Computed values

HgMgP4Si2 (I-4), at a temperature of 300 K / DFT-r2SCAN / cubic anharmonic force as a percentage of the harmonic force at classical thermal displacements: 16 / percent of heat-carrying phonon scattering due to four-phonon processes: 16 / tunnelling contribution as a percentage of thermal conductivity: 2